Calculated properties

Task: estimate the HSE06 + SOC result for holes in Na2SnGe2O6(OH)2 [P-1] (remark: The holes are so heavy that they may hop rather than move in bands, which the calculation assumes).
Answer: Seebeck coefficient S at T = 900 K and doping concentration 1e+18 cm⁻³ 834 μV/K, Seebeck coefficient S at T = 900 K and doping concentration 1e+19 cm⁻³ 636 μV/K, Seebeck coefficient S at T = 900 K and doping concentration 1e+20 cm⁻³ 437 μV/K and Seebeck coefficient S at T = 900 K and doping concentration 1e+21 cm⁻³ 243 μV/K

Q: What does HSE06 + SOC give for n-type carriers in α-TaO(PO4)?
A: The Seebeck coefficient S at T = 900 K and doping concentration 1e+18 cm⁻³ is -816 μV/K, the Seebeck coefficient S at T = 900 K and doping concentration 1e+19 cm⁻³ is -618 μV/K, the Seebeck coefficient S at T = 900 K and doping concentration 1e+20 cm⁻³ is -420 μV/K and the Seebeck coefficient S at T = 900 K and doping concentration 1e+21 cm⁻³ is -229 μV/K.

Q: What does r2SCAN + SOC give for holes in Ca3HfZr2N6 [C2/m] (remark: The undoped crystal's own electrons and holes change the coefficient by 10 μV/K or more up to 10¹⁸ per cm³ at 900 K, and the second set's often at heavier doping and lower temperature too. Those values hang on the gap, and on giving electrons and holes the same relaxation time. r2SCAN usually makes a gap too narrow. HSE06 gives these bands a gap of 1.38 eV)?
A: The Seebeck coefficient S at T = 900 K and doping concentration 1e+18 cm⁻³ is 224 μV/K, the Seebeck coefficient S at T = 900 K and doping concentration 1e+19 cm⁻³ is 430 μV/K, the Seebeck coefficient S at T = 900 K and doping concentration 1e+20 cm⁻³ is 251 μV/K and the Seebeck coefficient S at T = 900 K and doping concentration 1e+21 cm⁻³ is 117 μV/K.

Task: estimate the HSE06 + SOC result for hole carriers in CdZn4Te4S [Imm2].
Answer: Seebeck coefficient S at T = 900 K and doping concentration 1e+18 cm⁻³ 592 μV/K, Seebeck coefficient S at T = 900 K and doping concentration 1e+19 cm⁻³ 395 μV/K, Seebeck coefficient S at T = 900 K and doping concentration 1e+20 cm⁻³ 211 μV/K and Seebeck coefficient S at T = 900 K and doping concentration 1e+21 cm⁻³ 82 μV/K

Q: What does r2SCAN + SOC give for holes in W3MoSe4S4 [P3m1] (remark: The undoped crystal's own electrons and holes change the coefficient by 10 μV/K or more up to 10¹⁹ per cm³ at 900 K, and the second set's often at heavier doping and lower temperature too. Those values hang on the gap, and on giving electrons and holes the same relaxation time. r2SCAN usually makes a gap too narrow. HSE06 gives these bands a gap of 0.96 eV)?
A: The Seebeck coefficient S at T = 900 K and doping concentration 1e+18 cm⁻³ is 61 μV/K, the Seebeck coefficient S at T = 900 K and doping concentration 1e+19 cm⁻³ is 376 μV/K, the Seebeck coefficient S at T = 900 K and doping concentration 1e+20 cm⁻³ is 218 μV/K and the Seebeck coefficient S at T = 900 K and doping concentration 1e+21 cm⁻³ is 100 μV/K.

Task: estimate the HSE06 + SOC result for hole carriers in rock-salt SrS.
Answer: Seebeck coefficient S at T = 900 K and doping concentration 1e+18 cm⁻³ 727 μV/K, Seebeck coefficient S at T = 900 K and doping concentration 1e+19 cm⁻³ 530 μV/K, Seebeck coefficient S at T = 900 K and doping concentration 1e+20 cm⁻³ 336 μV/K and Seebeck coefficient S at T = 900 K and doping concentration 1e+21 cm⁻³ 168 μV/K

Task: estimate the r2SCAN + SOC result for hole carriers in BeSe [P42/mnm].
Answer: Seebeck coefficient S at T = 900 K and doping concentration 1e+18 cm⁻³ 674 μV/K, Seebeck coefficient S at T = 900 K and doping concentration 1e+19 cm⁻³ 477 μV/K, Seebeck coefficient S at T = 900 K and doping concentration 1e+20 cm⁻³ 284 μV/K and Seebeck coefficient S at T = 900 K and doping concentration 1e+21 cm⁻³ 125 μV/K

Q: What does r2SCAN + SOC give for n-type carriers in Sr2FeH6 [Fm-3m]?
A: The Seebeck coefficient S at T = 900 K and doping concentration 1e+18 cm⁻³ is -768 μV/K, the Seebeck coefficient S at T = 900 K and doping concentration 1e+19 cm⁻³ is -570 μV/K, the Seebeck coefficient S at T = 900 K and doping concentration 1e+20 cm⁻³ is -373 μV/K and the Seebeck coefficient S at T = 900 K and doping concentration 1e+21 cm⁻³ is -184 μV/K.

Task: estimate the r2SCAN + SOC result for holes in BiZn2VO6 [P-1].
Answer: Seebeck coefficient S at T = 900 K and doping concentration 1e+18 cm⁻³ 824 μV/K, Seebeck coefficient S at T = 900 K and doping concentration 1e+19 cm⁻³ 626 μV/K, Seebeck coefficient S at T = 900 K and doping concentration 1e+20 cm⁻³ 428 μV/K and Seebeck coefficient S at T = 900 K and doping concentration 1e+21 cm⁻³ 229 μV/K

Q: What does r2SCAN + SOC give for holes in CaPdBN [P4/nmm] (remark: The undoped crystal's own electrons and holes change the coefficient by 10 μV/K or more up to 10²⁰ per cm³ at 300 K, up to 10²¹ at 600 K and up to 10²¹ at 900 K, and the second set's often at heavier doping and lower temperature too. Those values, of which some even have their sign reversed, hang on the overlap, and on giving electrons and holes the same relaxation time. r2SCAN can close a real gap. HSE06 gives these bands no gap)?
A: The Seebeck coefficient S at T = 900 K and doping concentration 1e+18 cm⁻³ is -7 μV/K, the Seebeck coefficient S at T = 900 K and doping concentration 1e+19 cm⁻³ is -7 μV/K, the Seebeck coefficient S at T = 900 K and doping concentration 1e+20 cm⁻³ is 2 μV/K and the Seebeck coefficient S at T = 900 K and doping concentration 1e+21 cm⁻³ is 57 μV/K.

Q: What does HSE06 + SOC give for n-type carriers in Sb2AsSe2 [C2/m]?
A: The Seebeck coefficient S at T = 900 K and doping concentration 1e+18 cm⁻³ is -122 μV/K, the Seebeck coefficient S at T = 900 K and doping concentration 1e+19 cm⁻³ is -236 μV/K, the Seebeck coefficient S at T = 900 K and doping concentration 1e+20 cm⁻³ is -182 μV/K and the Seebeck coefficient S at T = 900 K and doping concentration 1e+21 cm⁻³ is -70 μV/K.

Task: estimate the r2SCAN + SOC result for electrons in TaMnFeGe [F-43m] (remark: The undoped crystal's own electrons and holes change the coefficient by 10 μV/K or more up to 10¹⁹ per cm³ at 600 K and up to 10²⁰ at 900 K, and the second set's often at heavier doping and lower temperature too. Those values, of which some even have their sign reversed, hang on the gap, and on giving electrons and holes the same relaxation time. HSE06 gives these bands a gap of 1.21 eV).
Answer: Seebeck coefficient S at T = 900 K and doping concentration 1e+18 cm⁻³ 187 μV/K, Seebeck coefficient S at T = 900 K and doping concentration 1e+19 cm⁻³ 70 μV/K, Seebeck coefficient S at T = 900 K and doping concentration 1e+20 cm⁻³ -402 μV/K and Seebeck coefficient S at T = 900 K and doping concentration 1e+21 cm⁻³ -289 μV/K

Q: What does r2SCAN + SOC give for n-type carriers in ThGa2 [I41/amd] (remark: The undoped crystal's own electrons and holes change the coefficient by 10 μV/K or more up to 10²⁰ per cm³ at 300 K, up to 10²¹ at 600 K and up to 10²¹ at 900 K, and the second set's often at heavier doping and lower temperature too. Those values, of which some even have their sign reversed, hang on the overlap, and on giving electrons and holes the same relaxation time. r2SCAN can close a real gap. HSE06 gives these bands no gap)?
A: The Seebeck coefficient S at T = 900 K and doping concentration 1e+18 cm⁻³ is 7 μV/K, the Seebeck coefficient S at T = 900 K and doping concentration 1e+19 cm⁻³ is 6 μV/K, the Seebeck coefficient S at T = 900 K and doping concentration 1e+20 cm⁻³ is -7 μV/K and the Seebeck coefficient S at T = 900 K and doping concentration 1e+21 cm⁻³ is -79 μV/K.

Q: What does HSE06 + SOC give for holes in ZnMoTeO6 [P21212]?
A: The Seebeck coefficient S at T = 900 K and doping concentration 1e+18 cm⁻³ is 845 μV/K, the Seebeck coefficient S at T = 900 K and doping concentration 1e+19 cm⁻³ is 646 μV/K, the Seebeck coefficient S at T = 900 K and doping concentration 1e+20 cm⁻³ is 448 μV/K and the Seebeck coefficient S at T = 900 K and doping concentration 1e+21 cm⁻³ is 248 μV/K.

Task: estimate the r2SCAN + SOC result for hole carriers in Zr2TiNi3PdAs4 [Pm] (remark: The undoped crystal's own electrons and holes change the coefficient by 10 μV/K or more up to 10²⁰ per cm³ at 300 K, up to 10²¹ at 600 K and up to 10²¹ at 900 K, and the second set's often at heavier doping and lower temperature too. Those values, of which some even have their sign reversed, hang on the overlap, and on giving electrons and holes the same relaxation time. r2SCAN can close a real gap. HSE06 gives these bands no gap).
Answer: Seebeck coefficient S at T = 900 K and doping concentration 1e+18 cm⁻³ -13 μV/K, Seebeck coefficient S at T = 900 K and doping concentration 1e+19 cm⁻³ -13 μV/K, Seebeck coefficient S at T = 900 K and doping concentration 1e+20 cm⁻³ -10 μV/K and Seebeck coefficient S at T = 900 K and doping concentration 1e+21 cm⁻³ 16 μV/K

Q: What does HSE06 + SOC give for hole carriers in BiCuSF2 [Cmcm]?
A: The Seebeck coefficient S at T = 900 K and doping concentration 1e+18 cm⁻³ is 731 μV/K, the Seebeck coefficient S at T = 900 K and doping concentration 1e+19 cm⁻³ is 534 μV/K, the Seebeck coefficient S at T = 900 K and doping concentration 1e+20 cm⁻³ is 342 μV/K and the Seebeck coefficient S at T = 900 K and doping concentration 1e+21 cm⁻³ is 186 μV/K.

Task: estimate the HSE06 + SOC result for hole carriers in gamma-Sr2GeSe4.
Answer: Seebeck coefficient S at T = 900 K and doping concentration 1e+18 cm⁻³ 735 μV/K, Seebeck coefficient S at T = 900 K and doping concentration 1e+19 cm⁻³ 537 μV/K, Seebeck coefficient S at T = 900 K and doping concentration 1e+20 cm⁻³ 340 μV/K and Seebeck coefficient S at T = 900 K and doping concentration 1e+21 cm⁻³ 152 μV/K

Q: What does r2SCAN + SOC give for electrons in Cu2CdGeTe4 [I-42m] (remark: The undoped crystal's own electrons and holes change the coefficient by 10 μV/K or more up to 10¹⁹ per cm³ at 300 K, up to 10¹⁹ at 600 K and up to 10²⁰ at 900 K, and the second set's often at heavier doping and lower temperature too. Those values hang on the gap, and on giving electrons and holes the same relaxation time. r2SCAN usually makes a gap too narrow. HSE06 gives these bands a gap of 0.48 eV)?
A: The Seebeck coefficient S at T = 900 K and doping concentration 1e+18 cm⁻³ is -29 μV/K, the Seebeck coefficient S at T = 900 K and doping concentration 1e+19 cm⁻³ is -45 μV/K, the Seebeck coefficient S at T = 900 K and doping concentration 1e+20 cm⁻³ is -116 μV/K and the Seebeck coefficient S at T = 900 K and doping concentration 1e+21 cm⁻³ is -57 μV/K.

Task: estimate the r2SCAN + SOC result for n-type carriers in P [P-3m1] (remark: The undoped crystal's own electrons and holes change the coefficient by 10 μV/K or more up to 10¹⁹ per cm³ at 600 K and up to 10²⁰ at 900 K, and the second set's often at heavier doping and lower temperature too. Those values hang on the gap, and on giving electrons and holes the same relaxation time. r2SCAN usually makes a gap too narrow. HSE06 gives these bands a gap of 0.81 eV).
Answer: Seebeck coefficient S at T = 900 K and doping concentration 1e+18 cm⁻³ -139 μV/K, Seebeck coefficient S at T = 900 K and doping concentration 1e+19 cm⁻³ -187 μV/K, Seebeck coefficient S at T = 900 K and doping concentration 1e+20 cm⁻³ -278 μV/K and Seebeck coefficient S at T = 900 K and doping concentration 1e+21 cm⁻³ -140 μV/K

Q: What does r2SCAN + SOC give for n-type carriers in CdSe [R3m]?
A: The Seebeck coefficient S at T = 900 K and doping concentration 1e+18 cm⁻³ is -353 μV/K and the Seebeck coefficient S at T = 900 K and doping concentration 1e+19 cm⁻³ is -173 μV/K.

Q: What does r2SCAN + SOC give for n-type carriers in Ba5Cd2Sb4O2 [C2/m] (remark: The undoped crystal's own electrons and holes change the coefficient by 10 μV/K or more up to 10¹⁸ per cm³ at 300 K, up to 10¹⁹ at 600 K and up to 10²⁰ at 900 K, and the second set's often at heavier doping and lower temperature too. Those values hang on the gap, and on giving electrons and holes the same relaxation time. r2SCAN usually makes a gap too narrow. HSE06 gives these bands a gap of 0.37 eV)?
A: The Seebeck coefficient S at T = 900 K and doping concentration 1e+18 cm⁻³ is -92 μV/K, the Seebeck coefficient S at T = 900 K and doping concentration 1e+19 cm⁻³ is -112 μV/K and the Seebeck coefficient S at T = 900 K and doping concentration 1e+20 cm⁻³ is -152 μV/K.

Q: What does HSE06 + SOC give for n-type carriers in Bi2O2S [Pnnm]?
A: The Seebeck coefficient S at T = 900 K and doping concentration 1e+18 cm⁻³ is -466 μV/K, the Seebeck coefficient S at T = 900 K and doping concentration 1e+19 cm⁻³ is -274 μV/K and the Seebeck coefficient S at T = 900 K and doping concentration 1e+20 cm⁻³ is -122 μV/K.

Task: estimate the HSE06 + SOC result for hole carriers in WN2 [Fd-3m].
Answer: Seebeck coefficient S at T = 900 K and doping concentration 1e+18 cm⁻³ 721 μV/K, Seebeck coefficient S at T = 900 K and doping concentration 1e+19 cm⁻³ 525 μV/K, Seebeck coefficient S at T = 900 K and doping concentration 1e+20 cm⁻³ 327 μV/K and Seebeck coefficient S at T = 900 K and doping concentration 1e+21 cm⁻³ 132 μV/K

Task: estimate the r2SCAN + SOC result for n-type carriers in GaAl3O6 [P-1].
Answer: Seebeck coefficient S at T = 900 K and doping concentration 1e+18 cm⁻³ -513 μV/K, Seebeck coefficient S at T = 900 K and doping concentration 1e+19 cm⁻³ -317 μV/K and Seebeck coefficient S at T = 900 K and doping concentration 1e+20 cm⁻³ -139 μV/K

Q: What does r2SCAN + SOC give for n-type carriers in YWN3 [R3c]?
A: The Seebeck coefficient S at T = 900 K and doping concentration 1e+18 cm⁻³ is -729 μV/K, the Seebeck coefficient S at T = 900 K and doping concentration 1e+19 cm⁻³ is -530 μV/K, the Seebeck coefficient S at T = 900 K and doping concentration 1e+20 cm⁻³ is -333 μV/K and the Seebeck coefficient S at T = 900 K and doping concentration 1e+21 cm⁻³ is -146 μV/K.

Q: What does HSE06 + SOC give for electrons in K2AuP [Cmcm]?
A: The Seebeck coefficient S at T = 900 K and doping concentration 1e+18 cm⁻³ is -539 μV/K, the Seebeck coefficient S at T = 900 K and doping concentration 1e+19 cm⁻³ is -343 μV/K, the Seebeck coefficient S at T = 900 K and doping concentration 1e+20 cm⁻³ is -169 μV/K and the Seebeck coefficient S at T = 900 K and doping concentration 1e+21 cm⁻³ is -71 μV/K.

Task: estimate the r2SCAN + SOC result for electrons in Sr4Hf3TiO12 [P-1].
Answer: Seebeck coefficient S at T = 900 K and doping concentration 1e+18 cm⁻³ -648 μV/K, Seebeck coefficient S at T = 900 K and doping concentration 1e+19 cm⁻³ -450 μV/K, Seebeck coefficient S at T = 900 K and doping concentration 1e+20 cm⁻³ -253 μV/K and Seebeck coefficient S at T = 900 K and doping concentration 1e+21 cm⁻³ -88 μV/K

Task: estimate the HSE06 + SOC result for n-type carriers in Ag3CrO4F [P-43m].
Answer: Seebeck coefficient S at T = 900 K and doping concentration 1e+18 cm⁻³ -824 μV/K, Seebeck coefficient S at T = 900 K and doping concentration 1e+19 cm⁻³ -626 μV/K, Seebeck coefficient S at T = 900 K and doping concentration 1e+20 cm⁻³ -428 μV/K and Seebeck coefficient S at T = 900 K and doping concentration 1e+21 cm⁻³ -237 μV/K

Q: What does r2SCAN + SOC give for hole carriers in Cd2Sn2Sb3As [C2] (remark: The undoped crystal's own electrons and holes change the coefficient by 10 μV/K or more up to 10¹⁹ per cm³ at 300 K, up to 10¹⁹ at 600 K and up to 10²⁰ at 900 K, and the second set's often at heavier doping and lower temperature too. Those values, of which some even have their sign reversed, hang on the gap, and on giving electrons and holes the same relaxation time. r2SCAN usually makes a gap too narrow. HSE06 gives these bands a gap of 0.04 eV)?
A: The Seebeck coefficient S at T = 900 K and doping concentration 1e+18 cm⁻³ is -82 μV/K, the Seebeck coefficient S at T = 900 K and doping concentration 1e+19 cm⁻³ is 1 μV/K, the Seebeck coefficient S at T = 900 K and doping concentration 1e+20 cm⁻³ is 179 μV/K and the Seebeck coefficient S at T = 900 K and doping concentration 1e+21 cm⁻³ is 85 μV/K.

Q: What does r2SCAN + SOC give for hole carriers in Sc2O2(SeO3) [P21/c] (remark: The holes are so heavy that they may hop rather than move in bands, which the calculation assumes)?
A: The Seebeck coefficient S at T = 900 K and doping concentration 1e+18 cm⁻³ is 836 μV/K, the Seebeck coefficient S at T = 900 K and doping concentration 1e+19 cm⁻³ is 638 μV/K, the Seebeck coefficient S at T = 900 K and doping concentration 1e+20 cm⁻³ is 440 μV/K and the Seebeck coefficient S at T = 900 K and doping concentration 1e+21 cm⁻³ is 245 μV/K.

Q: What does HSE06 + SOC give for electrons in ilmenite-type ZnGeO3 [R-3]?
A: The Seebeck coefficient S at T = 900 K and doping concentration 1e+18 cm⁻³ is -468 μV/K, the Seebeck coefficient S at T = 900 K and doping concentration 1e+19 cm⁻³ is -274 μV/K and the Seebeck coefficient S at T = 900 K and doping concentration 1e+20 cm⁻³ is -107 μV/K.

Task: estimate the HSE06 + SOC result for holes in BaSr2O3 [P-3m1].
Answer: Seebeck coefficient S at T = 900 K and doping concentration 1e+18 cm⁻³ 905 μV/K, Seebeck coefficient S at T = 900 K and doping concentration 1e+19 cm⁻³ 707 μV/K, Seebeck coefficient S at T = 900 K and doping concentration 1e+20 cm⁻³ 509 μV/K and Seebeck coefficient S at T = 900 K and doping concentration 1e+21 cm⁻³ 312 μV/K